DFT (PBEsol) run on hexagonal LiBaAs (P63/mmc, #194) finished: lowest zone-center optical phonon frequency (negative if imaginary) = 61.95 cm⁻¹
DFT (r2SCAN) run on rhombohedral NbAgCo3Ni (R3m, #160), (0001) plane strained biaxially by +1.5% finished: lowest zone-center optical phonon frequency (negative if imaginary) = 115.8 cm⁻¹
BLYP run on hexagonal PdSn (P63/mmc, #194) finished: lowest zone-center optical phonon frequency (negative if imaginary) = 85.09 cm⁻¹
DFT (r2SCAN) run on Ag6AsPS8 (Pm), -2.4% uniaxial strain along [100] finished: lowest zone-center optical phonon frequency (negative if imaginary) = 24.79 cm⁻¹
DFT (r2SCAN) run on In5GaS8 (I-4) finished: lowest zone-center optical phonon frequency (negative if imaginary) = 25.35 cm⁻¹
DFT (r2SCAN) run on Ti4MoWAl6 (C2/m), +1.6% uniaxial strain along [010], other dimensions held finished: lowest zone-center optical phonon frequency (negative if imaginary) = 115.4 cm⁻¹
AM05 run on orthorhombic Pb2ZnSSe2 (Imm2, #44) finished: lowest zone-center optical phonon frequency (negative if imaginary) = 33.55 cm⁻¹
DFT (r2SCAN) run on monoclinic Li2BiSbO4 (P2/m, #10) finished: lowest zone-center optical phonon frequency (negative if imaginary) = -314.0 cm⁻¹, one-third of the trace of the high-frequency dielectric tensor = 5.968, mean long-wavelength refractive index = 2.443